First-principles data

Q: What does r2SCAN+rVV10 give for the band of the bend of CH bonded to two C and Ru (mixed with the skeletal bend at CH bonded to two C and Ru; the 5th highest in wavenumber of 8 such; one mode per cell) at the reacting site after the step Ru(chd)(CO)3 → Ru(chd)(CO)2* + CO (chd = 1,3-cyclohexadiene) on α-cristobalite SiO2(101) with 4.9 single silanols per nm² (1.6 nm² cell) (remark: the product may have lower forms)?
A: The assigned motion's contribution to the vibrational band is 45 %.